{"compound": "diamond-cubic Ge", "space_group": "Fd-3m, no. 227", "system": "substitutional Au impurity (Au_Ge), at the measured lattice, charge 0, spin 1/2, about Cs symmetry, nucleus: Ge with 3 Ge at 2.43 to 2.48 Å and 1 Au at 2.48 Å, with the most spin, mean of 2 alike", "method": "r2SCAN on HSE06 geometries", "remark": "sensitive to the k-mesh; rough, as it's sensitive to the k-mesh; the isotropic part lacks core polarization", "isotropic ⁷³Ge hyperfine constant [MHz]": -36.9, "⁷³Ge dipolar hyperfine constant T (A∥ = a_iso + 2T) [MHz]": -7.75}